Computed values

PBE+D3 run on CdHgS3Zn (space group Cm, #8), (010) facet, slab thickness = 8.1 Å (remark: doubtful: it includes the strain energy of another functional's geometry) finished: surface energy = 0.6 J/m^2
DFT (PBEsol) run on Br2Cl3Cs3IRb3 (space group Cmm2, #35) finished: density ρ = 4.139 g/cc, avg. NN distance rNN = 3.473 Å, a-axis length = 5.816 Å, length of lattice vector b = 17.47 Å, c-axis length = 8.279 Å, average distance d_avg from Br to the 14 nearest atoms = 3.836 Å
DFT-LDA run on IrLi2O6Re (space group R-3, #148), (11-20) facet, slab thickness = 7.7 Å finished: vacuum work function = 5.8 eV
rev-vdW-DF2 run on ordered WSe0.25Te1.75 (space group P3m1, #156), iron on the tungsten site (Fe_W) (site 2 of 4), 1/12 substitution finished: net spin magnetization integrated over the cell = 1.998 μB, maximum local spin moment = 1.539 μB
DFT (PBE) run on ordered Hf0.5Ti0.5Si (space group Pmc21, #26), (010) facet, slab thickness = 10.3 Å finished: vacuum work function = 3.9 eV
DFT (PBEsol) run on Au2In3Sn (space group R3m, #160), neutral gold on the indium site (Au_In) (site 1 of 3), vs. pure elements, 24 atoms/cell finished: defect formation energy = 0.4 eV
DFT (PBEsol) run on Ge2Sn (space group C2/m, #12), (001) facet, 16.2 Å layer with hydrogen surface passivation finished: ionization energy = 4.4 eV
PBE+D3(BJ) run on ordered WSe1.5Te0.5 (space group C2/m, #12), two-dimensional crystal, 1-layer finished: ΔHf = -0.3 eV atom⁻¹